Computed values

* AuSi3 on a ZrO2 substrate: DFT-r2SCAN (remark: a learned potential made the glass; this method failed a lab check: effective work function on HfO₂) effective work function of the metal on the dielectric 3.89 eV
* As2Te3(001) covered by RbSmO2(10-14), coincidence cell 2: r2SCAN+rVV10 work of separation W_sep 0.536 J m⁻², shortest distance across the interface 1.77 Å, interfacial dipole -1.74 eV
* P21/c Bi2O3(010) on F-43m ZnS(110): r2SCAN+rVV10 with HSE06 band edges barrier height for holes going from Bi2O3 to ZnS -0.169 eV, barrier height for electrons going from ZnS to Bi2O3 -0.512 eV
* ScAl3N4(010) [wurtzite (11-20)] covered by Ca2GeO4(010): r2SCAN+rVV10 work of separation W_sep 1.51 J m⁻², shortest distance across the interface 1.79 Å, interfacial dipole -0.837 eV
* Ba2ZrO4(001) covered by InGaP2(100) [zincblende (110)]: r2SCAN+rVV10 work of separation W_sep 0.590 J m⁻², shortest distance across the interface 1.84 Å, interfacial dipole 2.61 eV
* MgAl2O4(110) covered by SrCN2(01-12): r2SCAN+rVV10 work of separation W_sep 1.11 J m⁻², shortest distance across the interface 1.94 Å, interfacial dipole -1.34 eV
* R3m BaTiO3(11-20) on F-43m InSb(110): r2SCAN+rVV10 work of separation W_sep 0.604 J m⁻², shortest distance across the interface 2.13 Å, interfacial dipole -0.651 eV
* cubic GaN(110) covered by Ag3PS4(100): r2SCAN+rVV10 work of separation W_sep 0.853 J m⁻², shortest distance across the interface 2.15 Å, interfacial dipole -0.637 eV
* Ba2ZnAs2(010) grown on Ca3SnO(100): r2SCAN+rVV10 with HSE06 band edges barrier height for holes going from Ba2ZnAs2 to Ca3SnO -1.56 eV, barrier height for electrons going from Ca3SnO to Ba2ZnAs2 -0.684 eV
* LaCd(110) covered by NdS(100): r2SCAN+rVV10 work of separation W_sep 0.993 J m⁻², shortest distance across the interface 2.88 Å, Φ(NdS) − Φ(LaCd) -0.954 eV
* Mo3Ge(100) covered by Mg(0001): r2SCAN+rVV10 work of separation W_sep 2.41 J m⁻², shortest distance across the interface 2.64 Å, Φ(Mg) − Φ(Mo3Ge) -0.272 eV
* Si(111) covered by Li3As(10-10), coincidence cell 3: r2SCAN+rVV10 shortest distance across the interface 2.40 Å
* GaP(100) grown on ZnAl2Te4(100): r2SCAN+rVV10 with HSE06 band edges barrier height for holes going from GaP to ZnAl2Te4 -0.349 eV, barrier height for electrons going from ZnAl2Te4 to GaP -0.332 eV
* tetragonal GeO2(110) contacted by PdCoO2(01-12): r2SCAN+rVV10 with HSE06 band edges (remark: this method failed a lab check: a barrier's change between two metals on one substrate) Schottky barrier Φ_n 0.264 eV, Schottky barrier Φ_p 3.49 eV
* Ag3Zr2 (P4/nmm): DFT-r2SCAN magnetic moment per atom 0.00 μ_B/atom
* Si/Ge heterostructure grown on Si0.75Ge0.25(110): HSE06+SOC barrier height for electrons going from Si to Ge 0.338 eV, barrier height for holes going from Si to Ge -0.958 eV, calculated energy gap of Si 1.05 eV, calculated energy gap of Ge 0.432 eV; vs measured: the interface of Ge with Si: conduction band offset = 0.16 eV (Si's edge is the higher, average over several interfaces, amorphous or crystalline overlayers, photoemission); the interface of Si with Ge: valence band offset = 0.81 eV (Ge's edge is the higher, (001) face, pseudomorphic, Ge strained to cubic Si, in situ XPS)
* cubic C(110) contacted by PtCoO2(01-12): r2SCAN+rVV10 with HSE06 band edges (remark: this method failed a lab check: a barrier's change between two metals on one substrate) Schottky barrier Φ_n 3.73 eV, Schottky barrier Φ_p 1.57 eV
* Fd-3m ZnAl2O4(110) on Fd-3m Ge(110): r2SCAN+rVV10 with HSE06 band edges barrier height for holes going from ZnAl2O4 to Ge -3.96 eV, barrier height for electrons going from Ge to ZnAl2O4 1.41 eV
* cubic GeTe(110) contacted by Mo5Si3(110): r2SCAN+rVV10 with HSE06 band edges (remark: this method failed a lab check: a barrier's change between two metals on one substrate) Schottky barrier Φ_n 0.168 eV, Schottky barrier Φ_p 0.114 eV
* AlB2(10-11) covered by ZrTe3(001), coincidence cell 4: r2SCAN+rVV10 work of separation W_sep 0.739 J m⁻², shortest distance across the interface 2.81 Å, Φ(ZrTe3) − Φ(AlB2) 0.413 eV
* RbErO2(10-14) covered by TmNiSb(110): r2SCAN+rVV10 work of separation W_sep 0.964 J m⁻², shortest distance across the interface 2.00 Å, interfacial dipole 2.98 eV
* CdSnP2(100) covered by NdOBr(001): r2SCAN+rVV10 work of separation W_sep 0.408 J m⁻², shortest distance across the interface 3.21 Å, interfacial dipole 0.166 eV
* Pnma GeS(100) on P-3m1 Ag2BaS2(0001): r2SCAN+rVV10 with HSE06 band edges barrier height for holes going from GeS to Ag2BaS2 0.0532 eV, barrier height for electrons going from Ag2BaS2 to GeS -0.245 eV
* ScNiSb(110) covered by GaSb(110): r2SCAN+rVV10 work of separation W_sep 2.06 J m⁻², shortest distance across the interface 2.56 Å, interfacial dipole 0.141 eV
* Y2Si2O7(110) grown on HfSe2(0001): r2SCAN+rVV10 with HSE06 band edges barrier height for holes going from Y2Si2O7 to HfSe2 -1.29 eV, barrier height for electrons going from HfSe2 to Y2Si2O7 4.33 eV
* CdAlBiTe (R3m): DFT-r2SCAN magnetic moment per atom 0.00 μ_B/atom
* Te2O5(001) contacted by Ag(110), coincidence cell 3: r2SCAN+rVV10 with HSE06 band edges (remark: this method failed a lab check: a barrier's change between two metals on one substrate) Schottky barrier Φ_n 0.265 eV, Schottky barrier Φ_p 3.07 eV
* OsAs2(101) grown on RuAs2(101): r2SCAN+rVV10 with HSE06 band edges barrier height for holes going from OsAs2 to RuAs2 0.000747 eV, barrier height for electrons going from RuAs2 to OsAs2 0.257 eV
* WC(10-10) covered by cubic TaN(100), coincidence cell 2: r2SCAN+rVV10 work of separation W_sep 4.31 J m⁻², shortest distance across the interface 2.03 Å, Φ(TaN) − Φ(WC) -2.39 eV
* Immm K2PtS2(011) on Fd-3m Ge(100), fit 2: r2SCAN+rVV10 with HSE06 band edges barrier height for holes going from K2PtS2 to Ge -1.68 eV, barrier height for electrons going from Ge to K2PtS2 0.0494 eV
* D88 Zr5Si3: DFT-r2SCAN modulus of elasticity in shear 88 GPa, elastic modulus (E) 217 GPa; vs measured: Young's modulus = 220 GPa
* RbLaO2(10-14) covered by MgGeAs2(001): r2SCAN+rVV10 work of separation W_sep 0.516 J m⁻², shortest distance across the interface 1.86 Å, interfacial dipole 2.39 eV